Compound	Symmetry	Case	Method	Remark	Electron effective mass m* [m₀]	experiment
ordered SnS0.5Se1.5	-	sheet	PBEsol	doubtful	0.32	-
MgSiO3	C2/m	+1.5% uniaxial strain along [010]	PBE	-	0.42	-
LaS8Ta2Y	Cm, no. 8	-	r2SCAN+rVV10	-	0.37	-
Al3B5N8	Amm2, no. 38	under 4 GPa	rev-vdW-DF2	-	0.57	-
C5GeSi5Sn	R3, no. 146	(0001) biaxial strain, ε = -2%	MS2	doubtful	0.40	-
monoclinic InSe	C2/m	-	rev-vdW-DF2	-	0.21	InSe (phase not stated): electron mass = 0.143 m_e
BaC2Cl2N2PbS2	Pm, no. 6	-1.6% [010] uniaxial strain	PBEsol	-	0.83	-
Mg2O3Zn	P-3m1, no. 164	-0.8% [1-100] uniaxial strain	r2SCAN	-	0.34	-
K2NaAlF6	Fm-3m	+2% biaxial strain in the (111) plane, other dimensions held	PBE	-	0.54	-
ordered Ca0.5Sr0.5HfO3	P4/mmm, no. 123	-	PBEsol	-	0.48	-
Ga2InO6Y	P-3m1, no. 164	(0001) biaxial strain, ε = -3%	PBEsol	-	0.29	-
lithium orthotellurate	R-3, no. 148	(0001) biaxial strain, ε = +1.2%	PBE	-	0.73	-
BiLi2NbO6	R3, no. 146	(0001)-plane biaxial strain: -1.5%, cell clamped out of plane	PBEsol	-	0.60	-
ordered AlP0.25As0.75	Pmm2, no. 25	(001)-plane biaxial strain: -2.4%, cell clamped out of plane	PBEsol	-	0.29	-
ScCdInO4	Imma	-	LDA	-	0.25	-
Al2InN3	P-3m1	+1% biaxial strain in the (0001) plane	LDA	-	0.34	-
Cd4S3Se3Zn2	P3m1, no. 156	+3% [11-20]/[0001] shear strain	PBEsol	-	0.09	-
BeCd2HgSe4	Pmm2, no. 25	-	WC	-	0.06	-
ordered Sc0.5In0.25Al0.25N	Cmmm, no. 65	-1% [100] uniaxial strain	LAK	doubtful	0.37	-
ordered Ba0.5Sr0.5ZrO3	Imm2, no. 44	(010) biaxial strain, ε = -2%	PBEsol	-	0.68	-
beta-silicon nitride	-	-	mBJ	-	0.52	Si3N4 (amorphous): electron mass = 0.5 m_e (film, approximate value)
gamma-magnesium hydride	-	(001) biaxial strain, ε = +1%	vdW-DF-cx	-	0.51	-
GeN2OSi	Cm, no. 8	-	LDA	-	0.47	-
ordered GeS0.25Se0.75	Pm, no. 6	(001) biaxial strain, ε = -2%	rev-vdW-DF2	-	0.22	-